Simulation summary

crystal, space group, case, functional, remark, result
ordered Sc0.125Ga0.875N, No. 8, chromium substituting for scandium (CrSc), the study of a defect in HSE06 (with r2SCAN's lattice and size correction), -, "defect's donor level by HSE06, below the conduction-band bottom 0.88 eV; defect's deepest level by HSE06, from the nearer band edge 0.88 eV"
ordered InSb0.75As0.25, No. 215, bismuth interstitial (Bi_i), a hydrogen-like model (on r2SCAN+rVV10's band mass), a hydrogen-like estimate, "defect's donor level by HSE06, below the conduction-band bottom 0.00 eV; defect's deepest level by HSE06, from the nearer band edge 0.03 eV"
CdC2O2N2H6I2, No. 2, aluminum substituting for carbon (AlC), the study of a defect in HSE06 (with r2SCAN+rVV10's lattice and size correction), -, "defect's donor level by HSE06, below the conduction-band bottom 1.65 eV; defect's acceptor level by HSE06, above the valence-band top 3.02 eV; defect's deepest level by HSE06, from the nearer band edge 1.65 eV"
Cu2HgSnS4, No. 121, hydrogen interstitial (H_i), a hydrogen-like model (on r2SCAN's band mass), a hydrogen-like estimate, "defect's donor level by HSE06, below the conduction-band bottom 0.00 eV; defect's deepest level by HSE06, from the nearer band edge 0.00 eV"